DFT results

crystal & space group & system & functional & remark & result \\
\hline
reaction Ir(MeCp)(chd)* + H* → Ir(chd)* + MeCpH* on Ir(211) & - & MeCpH: 1-methylcyclopentadiene, chd: 1,3-cyclohexadiene & r2SCAN+rVV10//rev-vdW-DF2 & this method puts whole depositions too far uphill & reaction energy with each species adsorbed separately -1.08 eV \\
AlMe2Cl adsorbed on bare monoclinic ZrO2(001) & - & coverage 0.93 per nm², intact & RPBE-D3//r2SCAN+rVV10 & not checked against measurements; the surface is metastable, as it has a lower form; at best metastable, as a reacted form is lower in r2SCAN+rVV10; a bond of the surface opens & adsorption energy referenced to ½ [Me2AlCl]2 -1.94 eV \\
4H-SiC & #186 & gold on the silicon site (Au(Si)), 4H polytype, hexagonal (h) Si site, neutral, 3 unpaired electrons, 1e20 defects/cm³ & r2SCAN + T-matrix and Boltzmann transport & this method missed its lab check; leaves out scattering by the defect's spin or reorientation & mean phonon scattering rate at 2 THz due solely to defect-induced IFC changes 0.12 ns⁻¹; mean phonon scattering rate at 3 THz due solely to defect-induced IFC changes 0.70 ns⁻¹; mean phonon scattering rate at 4 THz due solely to defect-induced IFC changes 2.8 ns⁻¹; mean phonon scattering rate at 6 THz due solely to defect-induced IFC changes 44 ns⁻¹; mean phonon scattering rate at 8 THz due solely to defect-induced IFC changes 140 ns⁻¹; mean phonon scattering rate at 12 THz due solely to defect-induced IFC changes 85 ns⁻¹ \\
InGaZnO4 in a low-density amorphous state at 5.53 g/cm³ & - & O atom (bonded to 2 In and 1 Zn at 1.97 to 2.07 Å), defect-free, quenched sample 6 & HSE06 on r2SCAN geometries & such values missed their lab check; a learned potential made the glass & ¹⁷O C_Q 5.07 MHz \\